At the r2SCAN level, hafnium(IV) silicate (P-6m2) (+1% equibiaxial strain in (10-10)) shows a lowest optical phonon at the zone centre (negative if imaginary) of 20.15 cm⁻¹, a mean electronic relative permittivity of 2.162 and a long-wavelength refractive index (mean over directions) of 1.470. Measurements on unstrained HfSiO4 (phase not stated) find an electronic permittivity of 3.8.